r2SCAN gives an O vacancy with added N near the interface of amorphous ZrO2 on amorphous Al2O3 (0.1 Å into the amorphous Al2O3 from interface 1) (remark: one site in one model; the defect moves or rebonds away from this site; a lower structure may be missing; includes a wider rearrangement of the stack; not checked against measurements) a passivation reaction energy referenced to N<sub>2</sub> molecules, with the Fermi level at mid-gap of amorphous ZrO<sub>2</sub> (negative = exothermic) of 1.97 eV and a defect passivation energy using NH<sub>3</sub> precursor, 3/2 H<sub>2</sub> released, mid-gap Fermi level of amorphous ZrO<sub>2</sub> (negative = energy released) of 2.96 eV.

HISS predicts that an O vacancy with added N near the interface of amorphous Al2O3 on amorphous InGaZnO4 (0.6 Å into the amorphous Al2O3 from interface 1) (remark: one site in one model; a lower structure may be missing; the passivant doesn't stay bonded at the defect; includes a wider rearrangement of the stack; an unsure charge correction; its depth differs with its charge; not checked against measurements) has a passivation reaction energy referenced to N<sub>2</sub> molecules, with the Fermi level at mid-gap of amorphous InGaZnO<sub>4</sub> (negative = exothermic) of 1.08 eV and a defect passivation energy using NH<sub>3</sub> precursor, 3/2 H<sub>2</sub> released, mid-gap Fermi level of amorphous InGaZnO<sub>4</sub> (negative = energy released) of 2.30 eV.